crystal  symmetry  measured  theory  remark  result
orthorhombic V2C  -  -  DFT (r2SCAN)  -  per-atom electron population of the occupied V(3d) states 3.9; normalized first moment of the occupied V 3d projected density of states about E_F -2.08 eV; per-atom electron population of the occupied C(2p) states 3.4; normalized first moment of the occupied C 2p projected density of states about E_F -4.24 eV
ZnMnF6  R-3  saturation moment per atom = 0.359 μB (LiSbF6 type, 4.2 K, magnetization vs 1/H)  r2SCAN with spin–orbit coupling  -  magnetocrystalline anisotropy energy per unit volume -0.030 MJ/m³; magnetic anisotropy energy (MAE) -0.017 meV per magnetic atom; spin magnetization 0.37 T
CuNpCl6  C2/m, No. 12  -  r2SCAN+rVV10 shifted to the HSE06 gap  -  static index of refraction (electronic only) 1.98; ε_inf 3.90; n(589 nm) 2.13; optical birefringence (λ → ∞) 0.181; optical birefringence at 589 nm 0.340; threshold energy for direct absorption of 1 per micrometer 2.53 eV
KAgSiAs2  Cmme, No. 67  -  r2SCAN+rVV10 shifted to the HSE06 gap  -  theoretical absorption threshold measured from the band-gap energy 0.26 eV; threshold energy for direct absorption of 10 per micrometer 1.99 eV; direct optical absorption coefficient α at λ = 589 nm 19 per μm; ideal solar cell efficiency η (thickness L = 0.5 μm, direct absorption) 23.5 %
ScHf2B6  P6/mmm, No. 191  -  DFT (r2SCAN)  -  volume-normalized absorption cross section of a small nanosphere in water (400–700 nm) 12 μm²/μm³; volume-normalized absorption cross section of a small nanosphere in water (700–1350 nm) 9.3 μm²/μm³
C8H17B10NO  P2_1, No. 4  -  r2SCAN+rVV10 shifted to the HSE06 gap  -  threshold energy for direct absorption of 1 per micrometer 5.50 eV; theoretical absorption threshold measured from the band-gap energy 0.13 eV; threshold energy for direct absorption of 10 per micrometer 5.82 eV; direct optical absorption coefficient α at λ = 589 nm 0.00 per μm; ideal solar cell efficiency η (thickness L = 0.5 μm, direct absorption) 0.0 %
Nd2MoO6  I41/acd  -  hybrid DFT (HSE06)  4f levels left out  theoretical E_g 3.85 eV
C14 TbMg2  -  -  DFT (r2SCAN)  -  volume-normalized absorption cross section of a small nanosphere in water (400–700 nm) 22 μm²/μm³; volume-normalized absorption cross section of a small nanosphere in water (700–1350 nm) 6.1 μm²/μm³
Mg4NbPd5  P4/mmm, No. 123  -  DFT (r2SCAN)  -  compression modulus 120 GPa
V7W6  R-3m, No. 166  -  DFT (r2SCAN)  -  interband contribution to ε_2 at 3 eV 23; interband contribution to ε_2 at 5 eV 24
Nd2NiB10  Pbam  -  DFT (r2SCAN)  -  partial DOS of Nd 5d states at E_F per eV and Nd atom 0.30; partial DOS of Ni 3d states at E_F per eV and Ni atom 0.43; partial DOS of B 2p states at E_F per eV and B atom 0.095
GeNb(PO4)3  R3c, No. 161  -  DFT (r2SCAN)  -  hole eff. mass (ab plane) 2.8 mₑ; hole effective mass along the c axis 5.7 mₑ
AgPd2F6  P4_2/mnm, No. 136  -  hybrid DFT (HSE06)  -  theoretical E_g 1.02 eV
SrCuIn2  Cmcm, No. 63  -  DFT (r2SCAN)  -  volume-normalized absorption cross section of a small nanosphere in water (400–700 nm) 16 μm²/μm³; volume-normalized absorption cross section of a small nanosphere in water (700–1350 nm) 6.5 μm²/μm³
RaSrBiAt  R3m, No. 160  -  r2SCAN with spin–orbit coupling  -  spin splitting ΔE_VB 0.00 meV; magnitude of the conduction-band spin splitting 2 meV; spin-splitting parameter α of the conduction band 0.32 eV Å
Nb6Mo5Zn  Immm, No. 71  -  DFT (r2SCAN)  -  partial DOS of Nb 4d states at E_F per eV and Nb atom 0.54; partial DOS of Mo 4d states at E_F per eV and Mo atom 0.52; partial DOS of Zn 3d states at E_F per eV and Zn atom 0.028